* regular Si-Si bond with added H and Cl near the interface of SiO2 on Si0.75Ge0.25(001) strained to Si, 1.6 Å from interface 1 on the Si0.75Ge0.25 side: HISS (remark: one site in one model; shallow levels aren't counted) charge state stable throughout the band gap of Si0.75Ge0.25 0.00 e